Simulation summary

compound	symmetry	system	functional	remark	result
silicon (100) surface (2×1) whose dimers each carry one hydrogen atom and one OH group, with all the groups on the same side of the row	-	F atom (bonded to Ta; F-Ta 1.85 Å) of intact adsorbed TaF5, surface concentration Γ = 0.85 nm⁻²	r2SCAN on r2SCAN+rVV10 geometries	the surface is metastable, as it has a lower form; less sure, as electrons probably drifted into a level that the hole pulls down	Bader charge of F (with the core hole, counting its charge) 0.07 e; adsorbate's gain of Bader electrons with the core hole (which overstates the charge transfer) 0.20
bromellite (BeO)	-	F<sub>O</sub>-F<sub>O</sub> associate, charge 0, atom: F with 3 Be at 1.55 to 1.97 Å, part of the defect	r2SCAN	leaves out electrons in basins with no nucleus	Bader charge of F (ground state) -0.92 e
alpha-Al<sub>2</sub>O<sub>3</sub>	-	F<sub>O</sub>-Zn<sub>Al</sub> associate, charge -2, atom: F with 3 Al at 1.77 to 2.29 Å, 3 O at 2.16 to 2.29 Å and 1 Zn at 2.17 Å, part of the defect	r2SCAN	-	Bader charge of F (ground state) -0.94 e
V2N	P-31m	F migration by the interstitial mechanism, at the highest saddle for diffusion in three dimensions, F next to 5 V and 3 N	r2SCAN	-	Bader charge of F -0.79 e; Bader volume of F 7.5 Å³
bare (111)-oriented rhodium surface	-	F atom (in F4W; bonded to W; one of 4 alike) of the adsorbed product of the step WF5* → WF4* + F* (earlier: WF6 dissociates at its bond to F), surface concentration Γ = 1.01 nm⁻²	r2SCAN on r2SCAN+rVV10 geometries	the product may have lower forms	Bader charge of F (ground state) -0.61 e; Bader charge of F (with the core hole, counting its charge) 0.02 e; adsorbate's gain of Bader electrons with the core hole (which overstates the charge transfer) 0.74
fluorinated monoclinic HfO2(-111), with 18.3 F per nm²	-	surface F atom (bonded to Hf; 0.5 Å below the adsorbate-free surface's top heavy atom) beside intact adsorbed EtCOOH, coverage 0.76 per nm²	r2SCAN on r2SCAN+rVV10 geometries	the surface is metastable, as it has a lower form; a bond of the surface opens	Bader charge of F (ground state) -0.68 e; Bader charge of F (with the core hole, counting its charge) 0.04 e
MgO	-	Al<sub>Mg</sub>-F<sub>O</sub> associate, charge 0, atom: F with 5 Mg at 1.81 to 2.36 Å, part of the defect	r2SCAN	-	Bader charge of F (ground state) -0.99 e
TiB2	P6/mmm	F migration by the interstitial mechanism, at the highest saddle for diffusion in three dimensions, F next to 2 B	r2SCAN	-	Bader charge of F -1.05 e; Bader volume of F 7.3 Å³
HfSiO<sub>4</sub>	I4<sub>1</sub>/amd, #141	F<sub>O</sub>-P<sub>Si</sub> associate, charge 0, atom: F with 2 Hf at 2.06 to 2.20 Å and 2 O at 2.38 to 2.46 Å, part of the defect	r2SCAN	-	Bader charge of F (ground state) -0.75 e
bare β-Ga2O3(010)	-	F atom (in F5W; bonded to W; F-W 1.86 Å) of reacted WF6 (split into F5W (on Ga and O) and F (on Ga)), coverage 0.73 per nm²	r2SCAN on r2SCAN+rVV10 geometries	the surface is metastable, as it has a lower form; other products may be lower	Bader charge of F (ground state) -0.56 e
clean β-Si<sub>3</sub>N<sub>4</sub>(0001) surface	-	F atom (bonded to C, and to Si of the surface) of intact adsorbed CF4, surface concentration Γ = 0.67 nm⁻²	r2SCAN on r2SCAN+rVV10 geometries	the surface is metastable, as it has a lower form; at best metastable, as a reacted form is lower	Bader charge of F (ground state) -0.70 e; Bader charge of F (with the core hole, counting its charge) 0.00 e; adsorbate's gain of Bader electrons with the core hole (which overstates the charge transfer) 0.12
VSi2	P6222	F trapped at a vacancy of Si, F next to 2 V and 4 Si	r2SCAN	-	Bader charge of F -0.79 e; Bader volume of F 9.3 Å³
unfunctionalized (0001) face of hexagonal La<sub>2</sub>O<sub>3</sub>	-	F atom (in F5Mo; bonded to Mo, and to 2 La of the surface; F-Mo 1.93 Å, F-surface La 2.84 to 2.87 Å; one of 2 alike) of reacted MoF6 (split into F5MoO (with O from the slab, on La) and F (on La)), surface concentration Γ = 0.83 nm⁻²	r2SCAN on r2SCAN+rVV10 geometries	other products may be lower; a little less sure, as it converged slowly	Bader charge of F (with the core hole, counting its charge) -0.01 e; adsorbate's gain of Bader electrons with the core hole (which overstates the charge transfer) 0.20
cubic Y<sub>2</sub>O<sub>3</sub>	-	F<sub>O</sub>-F<sub>O</sub> associate, charge 0, atom: F with 4 Y at 2.32 to 2.46 Å, 1 F at 2.48 Å and 4 O at 2.58 to 2.71 Å, part of the defect	r2SCAN	-	Bader charge of F (ground state) -0.86 e
hydroxylated wurtzite ZnO(0001) (5.6 bridging OH/nm²)	-	F atom (bonded to Zn of the surface; accepting an H bond from O) of reacted NF3 (split into NO (with O from the slab, on O) and 3 × F (on Zn)), surface concentration Γ = 0.92 nm⁻²	r2SCAN on r2SCAN+rVV10 geometries	the slab has an unscreened polarization field; other products may be lower	Bader charge of F (ground state) -0.79 e; Bader charge of F (with the core hole, counting its charge) -0.04 e; adsorbate's gain of Bader electrons with the core hole (which overstates the charge transfer) 0.20
PtAl<sub>2</sub>	Fm-3m, #225	F<sub>i</sub>, most stable site, F next to 2 Al, host Pt displaced off the lattice sites	r2SCAN	-	Bader charge of F -1.00 e; Bader volume of F 14.2 Å³
α-cristobalite SiO<sub>2</sub>(101) slab with a surface F density of 4.9 atoms/nm²	-	surface F atom (bonded to Si, and to Hf of the adsorbate; level with the adsorbate-free surface's top heavy atom) beside intact adsorbed Hf(NEtMe)4, surface concentration Γ = 0.61 nm⁻²	r2SCAN on r2SCAN+rVV10 geometries	-	Bader charge of F (ground state) -0.84 e; Bader charge of F (with the core hole, counting its charge) -0.07 e